We ran r²SCAN+rVV10 on the band of the symmetric C-H stretch of CH2 bonded to C and O (the higher in wavenumber of 2 such; one mode per cell) at the reacting site after the step O-HfCl3* + glycol → O-HfCl2(OCH2CH2OH)* + HCl (earlier: HfCl4 binds at O-H and loses Cl as HCl) on hydroxylated α-cristobalite SiO<sub>2</sub>(101) (single silanols, 4.9 OH/nm²) (in-plane cell area of 1.6 nm²) (remark: not checked against measurements; the product may have lower forms) and found that its out-of-plane IR intensity per cell is 9.5 km/mol.